r2SCAN run on AuSn [Pnma], (100) surface, ending in Sn over Au finished: surface formation energy = 0.67 J/m^2
r2SCAN with HSE06 band edges run on calcio-olivine (calcium orthosilicate), V_O defect, Wyckoff 8d, x = 0.16, y = 0.56, z = 0.3 (remark: further charges may be stable) finished: N_unpaired (q = +2) = 0.00, N_unpaired (q = +1) = 1, N_unpaired (q = 0) = 0.00
r2SCAN run on (10-11)-oriented D019 SnFe3 surface [No. 194], terminated by 2 Fe over Sn finished: local moment on the iron atoms nearest the surface = 2.92 μ_B
r2SCAN+rVV10 with HSE06 band edges run on SnCdAg2SeS3 [No. 8], V_Sn defect finished: N_unpaired (q = +2) = 0.00, N_unpaired (q = +1) = 1, N_unpaired (q = 0) = 0.00
r2SCAN with HSE06 band edges run on ZrMgN2 [No. 166], N_i defect, optimal growth conditions for forming the defect (remark: further charges may be stable) finished: E_form at the VBM (q = +3) = 2.20 eV, E_form at the VBM (q = +2) = 2.55 eV, E_form at the VBM (q = +1) = 3.36 eV, E_form at the VBM (q = 0) = 4.76 eV, E_form at the VBM (q = -1) = 5.99 eV
HSE06 run on Be2Sn2AsP3 [C2], (11-1) surface, ending in P over Be, from the bulk band edges finished: valence band maximum below the vacuum level = 5.40 eV
r2SCAN run on (101)-oriented ScMnZnS4 surface [No. 74], terminated by half a layer of Sc over Zn finished: outward displacement of the outermost Sc atoms relative to the slab centre = -0.45 angstrom
r2SCAN run on Ca5Ga6O14 [Cmc21], (010) surface, ending in 2 O (out of CaO2) over O, half a plane of Ga, Ca (out of CaO2) and 2 O, from the bulk band edges finished: valence band maximum below the vacuum level = 6.57 eV